First-principles data

TaMo2S3Se3 in Cm, sheet, 1 layer by r²SCAN+D3(BJ) → formation energy -0.88 eV/atom
filled beta-Mn-type Mo₃Pd₂N by HSE06 hybrid DFT → formation energy -0.22 eV/atom
tetragonal Nb₆ON₅ in I4/mmm by DFT (PBEsol) → formation energy -1.02 eV/atom
trigonal Pd₃AgCu₄In₄ in P3m1 by SevenNet-0 (machine-learned potential) → formation energy -0.17 eV/atom